Simulation summary

KBePO4 (space group Pna2_1) by r2SCAN → strongest infrared line 1025 cm-1, strongest infrared line's intensity 630 km/mol, total infrared intensity 4896 km/mol, highest polar longitudinal frequency 1257 cm-1
Rb2CoI4 (space group P2_1/m) by r2SCAN+U+rVV10 and HSE06 → strongest infrared line 211 cm-1, strongest infrared line's intensity 60.0 km/mol, total infrared intensity 325 km/mol, highest polar longitudinal frequency 220 cm-1
Ga2Se2S (space group Cc) by r2SCAN → strongest infrared line 391 cm-1, strongest infrared line's intensity 261 km/mol, total infrared intensity 1217 km/mol, highest polar longitudinal frequency 415 cm-1
MgAs2 (space group I4_122) by r2SCAN → strongest infrared line 280 cm-1, strongest infrared line's intensity 329 km/mol, total infrared intensity 714 km/mol, highest polar longitudinal frequency 317 cm-1
CaCO3 (space group P-1) by r2SCAN → strongest infrared line 1481 cm-1, strongest infrared line's intensity 1451 km/mol, total infrared intensity 3815 km/mol, highest polar longitudinal frequency 1622 cm-1
Ba3SiO5 (space group I4/mcm) by r2SCAN → strongest infrared line 875 cm-1, strongest infrared line's intensity 1579 km/mol, total infrared intensity 6045 km/mol, highest polar longitudinal frequency 953 cm-1
Sr3Mn2O6 (space group I4/mmm) by r2SCAN+U and HSE06 → strongest infrared line 546 cm-1, strongest infrared line's intensity 3944 km/mol, total infrared intensity 10386 km/mol, highest polar longitudinal frequency 731 cm-1
Ba2LaTaO6 (space group C2/m) by r2SCAN → strongest infrared line 469 cm-1, strongest infrared line's intensity 1572 km/mol, total infrared intensity 12159 km/mol, highest polar longitudinal frequency 660 cm-1